Computed values

## Nb2Rh [I4/mcm], (100) surface, 12.4 Å film
HSE06 results
remark: doubtful: it includes the strain energy of another functional's geometry
surface energy σ: 2.6 J/m2

## LaB3O6 [C2/c], As substituting for O (site 1 of 3), 1 in 36
r²SCAN+D4 results
total spin moment per cell: 1 μB
largest local magnetic moment (spin contribution): 0.278 μB

## Mo₂TiS₆ [Cm], vanadium-on-Mo substitution (site 2 of 2), substitution level 1/6
LDA results
remark: doubtful: it includes the strain energy of another functional's geometry
substitution energy: 0.1 eV

## PbLa₂I₂ [P3̄m1], Pb_La⁰, supercell size: 35 atoms, reference: pure elements
rev-vdW-DF2 results
remark: doubtful: it includes the strain energy of another functional's geometry
ΔE_f: 2.0 eV

## Ag₅Pt₆(100) slab [C2/m], 7.4 Å thick film
r²SCAN+SOC results
remark: doubtful: it includes the strain energy of another functional's geometry
surface energy σ: 1.8 J/m2

## Hf4IrZn3 [Pmmm], neutral Hf vacancy (next to 6 Hf, 4 Ir and 4 Zn), 32-atom cell, from the pure elements
SCAN+rVV10 results
remark: doubtful: it includes the strain energy of another functional's geometry
ΔE_f: 1.7 eV

## RbLiSe [P4/nmm], (100) surface, 20.5 Å film
PBEsol results
calculated band gap E_g: 2.2 eV

## ordered Cd₀.₃₇₅Zn₀.₆₂₅Te [Pmm2], Bi_Te (site 5 of 6), substitution level 1/16
HSE06 results
remark: doubtful
substitution energy: 2.2 eV

## ZnRh₃La₂Si₄ [P4̄m2], Vac_Si⁰ (site 2 of 3), supercell size: 40 atoms, reference: pure elements
r2SCAN results
ΔE_f: 2.0 eV

## ordered MoS₁.₅Se₀.₅ [Pmc2₁], sheet, 1L
rVV10 results
cleavage energy E_cl: 0.5 J/m2

## AgAuMn(110) slab [I4mm], 4.7 Å thick film
r2SCAN results
D(E) averaged from about 0.2 eV below to about 0.2 eV above E_F: 0.472 states/eV per atom
DOS spin polarization near E_F: -30.26 %
largest local magnetic moment (spin contribution): 4.418 μB

## Nb₄LiO₆ [Pmmm]
r2SCAN results
a-axis length: 4.118 Å
unit-cell parameter b: 4.157 Å
cell parameter along the c axis: 8.240 Å